Cu (Fm-3m, no. 225), pair of substitutional Mo and Cl atoms on the Cu sublattice, 108-site cell, d$_{pair}$ = 2.44 Å, site-to-site distance 2.53 Å, 4 host neighbors in common by r2SCAN -> change in the relaxation volume on pairing -0.5 Å³, largest displacement of a host atom 0.17 Å, Bader charge of Mo 0.60 e, shortest Mo-Cu distance 2.57 Å, displacement of Mo off the lattice site 0.04 Å, Bader charge of Cl -0.63 e